compound  symmetry  system  functional  remark  result
rock-salt CoO  Fm-3m  -  WC  -  net moment 1.29 μB per atom
orthorhombic Cu3PS4  Pmn2_1, No. 31  -  MACE-MPA-0+D3(BJ) (machine-learned potential)  -  energy of formation -0.35 eV per atom
cubic Pd2CuAs  Fm-3m, No. 225  Li_Cu, substitution level 1/8  hybrid DFT (HSE06)  -  density of states within about 0.4 eV of the Fermi level 0.322 states/eV per atom
tetragonal ordered Ga0.2Al0.8N  I-4, No. 82  -  rev-vdW-DF2  -  hole mass (harmonic mean over directions) 0.636 m_e
stannite Cu2HgSiTe4(100) surface  -  slab thickness = 9.1 Å  DFT (PBEsol)  -  mean distance to the nearest neighbour 2.615 Å; distance between the film's outermost nuclei 9.179 Å; shortest distance between two atoms 2.489 Å
monoclinic Sc4Ga2Ge3O15  Cc, No. 9  -  r2SCAN+rVV10  doubtful: it includes the strain energy of another functional's geometry  energy of formation -2.77 eV per atom
tetragonal RuRh2Pd(110) surface  P4/mmm, No. 123  slab thickness = 5.7 Å  DFT (PBEsol)  doubtful  density of states within about 0.2 eV of the Fermi level 1.213 states/eV per atom
cubic Ba2ScPbO6  Fm-3m, No. 225  neutral H_i, 40-atom supercell, referenced to the pure elements  hybrid DFT (HSE06)  doubtful: it includes the strain energy of another functional's geometry  defect formation energy -2.84 eV